Calculated properties

* amorphous In-Ga-Zn oxide (In:Ga:Zn = 1:4:1), Zn atom (bonded to 3 O; to 4 O without the defect; 3.62 Å from the defect) at interstitial H (charge -1; as H on metal; nearest metals Zn at 1.8 Å, In at 1.9 Å, Ga at 2.9 Å, Zn at 2.9 Å and In at 3.1 Å): r2SCAN (remark: not checked against measurements; a learned potential made the glass; usually not the lowest form at this charge; without the cell's charged background, about 0.2 eV higher per unit of positive charge; with the core hole its sign may differ) Zn 1s XPS binding energy shift (initial-state approximation) referenced to the mean of all Zn sites in the defect-free film 0.37 eV, Zn 1s binding energy shift in the initial-state approximation, relative to the same atom without the defect -0.12 eV
* amorphous In-Ga-Zn oxide (In:Ga:Zn = 1:1:4), Zn atom (bonded to 4 O; 3.74 Å from the defect) at an O vacancy with one H 4.2 Å away (charge -1; as H on metal; the missing O was bonded to 4 Zn; the metals nearest to the vacant site are Zn at 1.5 Å, Zn at 1.7 Å, In at 2.1 Å, Zn at 2.7 Å and Zn at 3.3 Å): r2SCAN (remark: not checked against measurements; a learned potential made the glass; it may ionize in a larger cell; metals trap two of the electrons, and in HSE06 such forms are almost never as stable as charge +1; without the cell's charged background, about 0.2 eV higher per unit of positive charge; with the core hole its sign may differ) Zn 1s XPS binding energy shift (initial-state approximation) referenced to the mean of all Zn sites in the defect-free film 0.03 eV, Zn 1s binding energy shift in the initial-state approximation, relative to the same atom without the defect 0.01 eV
* amorphous InZnO_x (In/Zn = 1/1), Zn atom (bonded to 4 O; 3.41 Å from the defect) at an O vacancy (charge 0; the missing O was bonded to 1 In and 2 Zn; nearest metals Zn at 1.4 Å, Zn at 1.7 Å, In at 1.9 Å, Zn at 3.4 Å and Zn at 3.5 Å): r2SCAN (remark: not checked against measurements; a learned potential made the glass; with the core hole its sign may differ) Zn 1s XPS binding energy shift (initial-state approximation) referenced to the mean of all Zn sites in the defect-free film -0.25 eV, Zn 1s binding energy shift in the initial-state approximation, relative to the same atom without the defect -0.06 eV
* amorphous GaZnO_x (Ga/Zn = 1/2), Zn atom (bonded to 4 O; 3.51 Å from the defect) at an O vacancy holding one H (charge +1; as H on metal; the missing O was bonded to 1 Ga and 3 Zn; nearest metals Zn at 1.8 Å, Zn at 1.9 Å, Zn at 2.8 Å, Ga at 3.0 Å and Zn at 3.2 Å): r2SCAN (remark: not checked against measurements; a learned potential made the glass; includes a lasting rearrangement of the glass; without the cell's charged background, about 0.2 eV higher per unit of positive charge; with the core hole its sign may differ) Zn 1s XPS binding energy shift (initial-state approximation) referenced to the mean of all Zn sites in the defect-free film -0.06 eV, Zn 1s binding energy shift in the initial-state approximation, relative to the same atom without the defect -0.09 eV
* amorphous oxide with a metal composition of In:Ga:Zn = 1:2:1, Zn atom (bonded to 4 O; 3.67 Å from the defect) at interstitial H (charge -1; as a hydroxyl; nearest metals Ga at 2.4 Å, Ga at 2.5 Å, In at 3.1 Å, Ga at 3.3 Å and Ga at 3.3 Å): r2SCAN (remark: not checked against measurements; a learned potential made the glass; metals trap two of the electrons, and in HSE06 such forms are almost never as stable as charge +1; includes a lasting rearrangement of the glass; without the cell's charged background, about 0.2 eV higher per unit of positive charge; with the core hole its sign may differ) Zn 1s XPS binding energy shift (initial-state approximation) referenced to the mean of all Zn sites in the defect-free film -0.45 eV, Zn 1s binding energy shift in the initial-state approximation, relative to the same atom without the defect -0.24 eV
* amorphous In-Zn oxide (In:Zn = 1:5), Zn atom (bonded to 4 O; 3.36 Å from the defect) at an O vacancy holding one H (charge -1; as H on metal; the missing O was bonded to 4 Zn; nearest metals Zn at 1.7 Å, Zn at 1.8 Å, Zn at 1.9 Å, Zn at 2.1 Å and Zn at 3.2 Å): r2SCAN (remark: not checked against measurements; a learned potential made the glass; it may ionize in a larger cell; metals trap two of the electrons, and in HSE06 such forms are almost never as stable as charge +1; without the cell's charged background, about 0.2 eV higher per unit of positive charge; with the core hole its sign may differ) Zn 1s XPS binding energy shift (initial-state approximation) referenced to the mean of all Zn sites in the defect-free film -0.17 eV, Zn 1s binding energy shift in the initial-state approximation, relative to the same atom without the defect -0.05 eV
* amorphous oxide with a metal composition of In:Ga:Zn = 1:3:6, Zn atom (bonded to 4 O; 3.57 Å from the defect) at an O vacancy holding one H (charge +1; as H on metal; the missing O was bonded to 1 Ga and 3 Zn; nearest metals Zn at 1.8 Å, Zn at 1.8 Å, Zn at 2.7 Å, Zn at 2.9 Å and Ga at 2.9 Å): r2SCAN (remark: not checked against measurements; a learned potential made the glass; includes a lasting rearrangement of the glass; without the cell's charged background, about 0.2 eV higher per unit of positive charge; with the core hole its sign may differ) Zn 1s XPS binding energy shift (initial-state approximation) referenced to the mean of all Zn sites in the defect-free film -0.28 eV, Zn 1s binding energy shift in the initial-state approximation, relative to the same atom without the defect 0.12 eV
* amorphous Ga-Zn oxide (Ga:Zn = 1:1), Zn atom (bonded to 4 O; to 5 O without the defect; 3.79 Å from the defect) at an O vacancy (charge +2; the missing O was bonded to 1 Ga and 2 Zn; nearest metals Zn at 1.9 Å, Ga at 2.4 Å, Zn at 2.4 Å, Ga at 2.7 Å and Zn at 2.8 Å): r2SCAN (remark: not checked against measurements; a learned potential made the glass; without the cell's charged background, about 0.2 eV higher per unit of positive charge; with the core hole its sign may differ) Zn 1s XPS binding energy shift (initial-state approximation) referenced to the mean of all Zn sites in the defect-free film 0.60 eV, Zn 1s binding energy shift in the initial-state approximation, relative to the same atom without the defect 0.50 eV
* amorphous In-Zn oxide (In:Zn = 1:3), Zn atom (bonded to 4 O; 3.39 Å from the defect) at an O vacancy (charge +2; the missing O was bonded to 2 In and 1 Zn; nearest metals In at 2.4 Å, In at 2.4 Å, Zn at 2.7 Å, Zn at 3.0 Å and Zn at 3.4 Å): r2SCAN (remark: not checked against measurements; a learned potential made the glass; without the cell's charged background, about 0.2 eV higher per unit of positive charge; with the core hole its sign may differ) Zn 1s XPS binding energy shift (initial-state approximation) referenced to the mean of all Zn sites in the defect-free film -0.13 eV, Zn 1s binding energy shift in the initial-state approximation, relative to the same atom without the defect -0.06 eV
* amorphous oxide with a metal composition of In:Ga:Zn = 1:1:2, Zn atom (bonded to 4 O; 3.51 Å from the defect) at an O vacancy (charge 0; the missing O was bonded to 2 Ga and 1 Zn; nearest metals Ga at 1.5 Å, Ga at 1.7 Å, Zn at 2.0 Å, Zn at 3.5 Å and Ga at 3.6 Å): r2SCAN (remark: not checked against measurements; a learned potential made the glass; with the core hole its sign may differ) Zn 1s XPS binding energy shift (initial-state approximation) referenced to the mean of all Zn sites in the defect-free film 0.05 eV, Zn 1s binding energy shift in the initial-state approximation, relative to the same atom without the defect 0.03 eV
* amorphous oxide with a metal composition of In:Ga:Zn = 5:1:6, Zn atom (bonded to 4 O; 2.24 Å from the defect) at an O vacancy (charge +2; the missing O was bonded to 1 In and 3 Zn; nearest metals Zn at 2.2 Å, In at 2.3 Å, Zn at 2.3 Å, Zn at 2.9 Å and Zn at 3.7 Å): r2SCAN (remark: not checked against measurements; a learned potential made the glass; includes a lasting rearrangement of the glass; without the cell's charged background, about 0.2 eV higher per unit of positive charge; with the core hole its sign may differ) Zn 1s XPS binding energy shift (initial-state approximation) referenced to the mean of all Zn sites in the defect-free film -0.40 eV, Zn 1s binding energy shift in the initial-state approximation, relative to the same atom without the defect -0.40 eV
* amorphous oxide with a metal composition of In:Ga:Zn = 3:2:1, Zn atom (bonded to 4 O; 3.53 Å from the defect) at an O vacancy (charge +2; the missing O was bonded to 1 In and 2 Ga; nearest metals In at 2.3 Å, Ga at 2.3 Å, Ga at 2.4 Å, In at 2.9 Å and In at 3.4 Å): r2SCAN (remark: not checked against measurements; a learned potential made the glass; includes a lasting rearrangement of the glass; without the cell's charged background, about 0.2 eV higher per unit of positive charge; with the core hole its sign may differ) Zn 1s XPS binding energy shift (initial-state approximation) referenced to the mean of all Zn sites in the defect-free film -0.03 eV, Zn 1s binding energy shift in the initial-state approximation, relative to the same atom without the defect 0.07 eV
* amorphous In-Zn oxide (In:Zn = 5:1), Zn atom (bonded to 4 O; 3.35 Å from the defect) at an O vacancy (charge 0; the missing O was bonded to 3 In and 1 Zn; nearest metals In at 2.0 Å, In at 2.2 Å, In at 2.5 Å, Zn at 3.3 Å and In at 3.5 Å): r2SCAN (remark: not checked against measurements; a learned potential made the glass; it may ionize in a larger cell; with the core hole its sign may differ) Zn 1s XPS binding energy shift (initial-state approximation) referenced to the mean of all Zn sites in the defect-free film 0.24 eV, Zn 1s binding energy shift in the initial-state approximation, relative to the same atom without the defect 0.19 eV
* amorphous In-Zn oxide (In:Zn = 1:2), Zn atom (neighbours O at 1.93, 1.97, 1.98 and 2.13 Å; nearest metal Zn at 2.78 Å; 2.7 Å from the defect) at interstitial H (charge +1; as a hydroxyl; nearest metals Zn at 2.5 Å, Zn at 2.5 Å, Zn at 2.7 Å, Zn at 2.7 Å and In at 2.8 Å): r2SCAN (remark: not checked against measurements; a learned potential made the glass; without the cell's charged background, about 0.2 eV higher per unit of positive charge; with the core hole its sign may differ) Zn 1s XPS binding energy shift (initial-state approximation) referenced to the mean of all Zn sites in the defect-free film 0.26 eV, Zn 1s binding energy shift in the initial-state approximation, relative to the same atom without the defect 0.38 eV
* amorphous oxide with a metal composition of In:Ga:Zn = 5:1:3, Zn atom (bonded to 5 O; 3.90 Å from the defect) at an O vacancy (charge +2; the missing O was bonded to 2 In and 2 Zn; nearest metals Zn at 1.8 Å, Zn at 2.0 Å, In at 2.4 Å, In at 2.4 Å and Ga at 3.1 Å): r2SCAN (remark: not checked against measurements; a learned potential made the glass; includes a lasting rearrangement of the glass; without the cell's charged background, about 0.2 eV higher per unit of positive charge; with the core hole its sign may differ) Zn 1s XPS binding energy shift (initial-state approximation) referenced to the mean of all Zn sites in the defect-free film -0.13 eV, Zn 1s binding energy shift in the initial-state approximation, relative to the same atom without the defect -0.06 eV
* a-InGaZnO4, Zn atom (bonded to 4 O; 3.78 Å from the defect) at interstitial H (charge +1; as a hydroxyl; nearest metals Zn at 2.6 Å, In at 2.6 Å, Ga at 2.6 Å, In at 2.7 Å and Zn at 2.8 Å): r2SCAN (remark: not checked against measurements; a learned potential made the glass; includes a lasting rearrangement of the glass; without the cell's charged background, about 0.2 eV higher per unit of positive charge; with the core hole its sign may differ) Zn 1s XPS binding energy shift (initial-state approximation) referenced to the mean of all Zn sites in the defect-free film -0.41 eV, Zn 1s binding energy shift in the initial-state approximation, relative to the same atom without the defect -0.35 eV
* amorphous GaZnO_x (Ga/Zn = 5/1), Zn atom (bonded to 4 O; 2.54 Å from the defect) at an O vacancy (charge 0; the missing O was bonded to 2 Ga and 1 Zn; nearest metals Ga at 1.2 Å, Ga at 1.6 Å, Zn at 2.5 Å, Ga at 3.1 Å and Ga at 3.3 Å): r2SCAN (remark: not checked against measurements; a learned potential made the glass; with the core hole its sign may differ) Zn 1s XPS binding energy shift (initial-state approximation) referenced to the mean of all Zn sites in the defect-free film -0.03 eV, Zn 1s binding energy shift in the initial-state approximation, relative to the same atom without the defect 0.36 eV
* amorphous oxide with a metal composition of In:Ga:Zn = 2:1:3, Zn atom (bonded to 4 O and 1 H; to 5 O without the defect; 1.99 Å from the defect) at an O vacancy holding two H (charge 0; as two H on metals; the missing O was bonded to 3 In and 1 Zn; nearest metals In at 2.0 Å, Zn at 2.3 Å, In at 2.5 Å, In at 2.5 Å and Zn at 2.6 Å): r2SCAN (remark: not checked against measurements; a learned potential made the glass; with the core hole its sign may differ) Zn 1s XPS binding energy shift (initial-state approximation) referenced to the mean of all Zn sites in the defect-free film 0.31 eV, Zn 1s binding energy shift in the initial-state approximation, relative to the same atom without the defect 0.51 eV
* amorphous oxide with a metal composition of In:Ga:Zn = 3:1:2, Zn atom (bonded to 4 O; 3.48 Å from the defect) at an O vacancy with one H 3.6 Å away (charge -1; as H on metal; the missing O was bonded to 3 In and 1 Ga; the metals nearest to the vacant site are Zn at 1.5 Å, Ga at 1.6 Å, In at 2.5 Å, Zn at 2.8 Å and Zn at 3.5 Å): r2SCAN (remark: not checked against measurements; a learned potential made the glass; it may ionize in a larger cell; metals trap two of the electrons, and in HSE06 such forms are almost never as stable as charge +1; without the cell's charged background, about 0.2 eV higher per unit of positive charge; with the core hole its sign may differ) Zn 1s XPS binding energy shift (initial-state approximation) referenced to the mean of all Zn sites in the defect-free film -0.07 eV, Zn 1s binding energy shift in the initial-state approximation, relative to the same atom without the defect -0.08 eV
* amorphous Ga-Zn oxide (Ga:Zn = 2:1), Zn atom (bonded to 4 O; 3.83 Å from the defect) at interstitial H (charge +1; as a hydroxyl; nearest metals Ga at 2.4 Å, Zn at 2.5 Å, Zn at 2.6 Å, Ga at 2.8 Å and Ga at 3.1 Å): r2SCAN (remark: not checked against measurements; a learned potential made the glass; without the cell's charged background, about 0.2 eV higher per unit of positive charge; with the core hole its sign may differ) Zn 1s XPS binding energy shift (initial-state approximation) referenced to the mean of all Zn sites in the defect-free film -0.31 eV, Zn 1s binding energy shift in the initial-state approximation, relative to the same atom without the defect 0.11 eV
* amorphous oxide with a metal composition of In:Ga:Zn = 1:3:2, Zn atom (bonded to 4 O; 2.82 Å from the defect) at interstitial H (charge -1; as a hydroxyl; nearest metals Ga at 2.3 Å, Zn at 2.4 Å, Zn at 2.7 Å, In at 2.8 Å and Ga at 2.8 Å): r2SCAN (remark: not checked against measurements; a learned potential made the glass; metals trap two of the electrons, and in HSE06 such forms are almost never as stable as charge +1; includes a lasting rearrangement of the glass; without the cell's charged background, about 0.2 eV higher per unit of positive charge; with the core hole its sign may differ) Zn 1s XPS binding energy shift (initial-state approximation) referenced to the mean of all Zn sites in the defect-free film 0.23 eV, Zn 1s binding energy shift in the initial-state approximation, relative to the same atom without the defect -0.10 eV
* amorphous GaZnO_x (Ga/Zn = 1/5), Zn atom (bonded to 4 O; 3.86 Å from the defect) at interstitial H (charge -1; as a hydroxyl; nearest metals Zn at 2.5 Å, Zn at 2.5 Å, Zn at 3.3 Å, Zn at 3.4 Å and Zn at 3.6 Å): r2SCAN (remark: not checked against measurements; a learned potential made the glass; it may ionize in a larger cell; metals trap two of the electrons, and in HSE06 such forms are almost never as stable as charge +1; without the cell's charged background, about 0.2 eV higher per unit of positive charge; with the core hole its sign may differ) Zn 1s XPS binding energy shift (initial-state approximation) referenced to the mean of all Zn sites in the defect-free film -0.28 eV, Zn 1s binding energy shift in the initial-state approximation, relative to the same atom without the defect 0.02 eV